Computed values

W(110)-supported Cu6 cluster, most stable horizontal arrangement by r2SCAN+rVV10 => smallest Cu-Cu separation within the cluster 2.54 Å, nearest-neighbor distance to a surface W atom 2.43 Å, total Bader charge of the cluster -1.26 e, Hirshfeld net spin population N↑ − N↓ of the cluster 0.0 μ_B, adhesion energy of the cluster to the support, without cluster relaxation energy (positive = attractive) 15.29 eV
cubic copper (space group Fm-3m), gallium replacing copper at the intrinsic stacking fault on the (111) plane by RPBE on r2SCAN geometries (remark: not checked against measurements) => ΔE$_{seg}$ (site adjacent to the fault plane, nearest position, negative = segregation favored) -0.048 eV
rhombohedral indium gallium zinc oxide (space group R3m), Mg dopant on a Zn site, ordered host, defect in charge state 0 by r2SCAN => off-center displacement of Mg 0.08 Å
Langmuir–Hinshelwood step cyclo[CH(O)CH$_2$CH$_2$CHCHCH](a) + O(a) → cyclo[CCH(O)CH$_2$CH$_2$CHCH](a) + OH(a) over Ru(10-11) by r2SCAN+rVV10//rev-vdW-DF2 (remark: the same calculation in rev-vdW-DF2 missed its lab check) => activation energy E$_a$ (reference: reactants adsorbed separately) 1.34 eV
(111) surface of silicon with every outermost atom terminated by a single hydrogen atom, etch step (*Si)GeF3 + HF(g) → *SiH + GeF4(g) (HF breaking the last Ge-Si back bond), 1.15 nm² supercell by transition-state theory on rev-vdW-DF2//r2SCAN+rVV10 (remark: r2SCAN+rVV10 missed its lab check on barriers; a lower path may exist) => log10 of the reaction rate per free site in s⁻¹ from the gas phase at 1 Torr and 25 °C -24.2, log10 of the reaction rate per free site in s⁻¹ from the gas phase at 1 Torr and 250 °C -12.7, log10 of the reaction rate per free site in s⁻¹ from the gas phase at 1 Torr and 600 °C -6.4, decadic logarithm of the barrier-crossing rate constant in s⁻¹ from the adsorbed state at 25 °C -19.8, decadic logarithm of the barrier-crossing rate constant in s⁻¹ from the adsorbed state at 250 °C -6.3, decadic logarithm of the barrier-crossing rate constant in s⁻¹ from the adsorbed state at 600 °C 0.9
one Nb atom on a free-standing octahedral (1T) PtS$_2$ monolayer missing one S atom from its upper face by HSE06+rVV10 on r2SCAN+rVV10 geometries (remark: the same calculation in r2SCAN+rVV10 missed its lab check; a lower state that displaces an atom of the sheet isn't counted) => depth of the deepest binding site below the free-atom energy (positive if bound) 6.51 eV
gaseous AlMe2(OAc) by PBE0-D3(BJ) => interatomic distance between the central aluminum atom and the carbon atom of the ligand 1.947 Å, interatomic distance between the central aluminum atom and the oxygen atom of the ligand 1.917 Å, IAO charge on the central Al 1.28 e, Bader charge of the central Al atom 2.39 e
electron-induced dipolar dissociation of gaseous Ir(OH)$_2$ into Ir(OH)⁺ and OH⁻ by ωB97M-V//ωB97X-D3(BJ) (remark: not checked against measurements; a ground state's spin is unsure; spin-contaminated) => reaction threshold energy from thermochemistry at 0 K 10.91 eV